According to RPBE//r2SCAN+rVV10, the reaction HCl(g) → Cl(surface) + 1/2 H2(g) on Cl/4H-SiC(11-20) at 1.9 Cl per nm², starting from the bare surface (1.07 nm² cell) (remark: r2SCAN+rVV10 missed its lab check on metals) has a coverage-averaged reaction energy, 0 → this coverage of -0.93 eV.
At the RPA@PBEsol//r2SCAN+rVV10 level, the reaction H(surface) + HF(g) → F(surface) + H2(g) on Ge(100)(2×1)-H (one H atop each dimer atom) with 6.3 F per nm² substituted for H (1.28 nm² cell) (remark: r2SCAN+rVV10 missed its lab check on metals) shows a coverage-averaged reaction energy, 0 → this coverage of -0.21 eV.